First-principles data

* Hf2CoN (Cmcm), -2.4% uniaxial strain along [010]: DFT-r2SCAN longest center-to-vertex distance in the Co coordination polyhedron 2.841 Å, mean transverse strain ε_trans 0.765 %